Calculated properties

clean ZrN(100) surface with an adsorbed Ta_5 cluster, lowest-energy 2D structure, lying flat
functional: r2SCAN+rVV10
remark: the program warned about an electronic state
minimum Ta-Ta interatomic distance in the cluster: 2.60 Å
nearest-neighbour distance to surface N: 1.99 Å
total Bader charge of the cluster: 0.17 e
Hirshfeld net spin population N↑ − N↓ of the cluster: 2.7 μB
cluster–support adhesion energy, E_adh (gas-phase cluster fixed in the adsorbed geometry as reference, positive for binding): 18.33 eV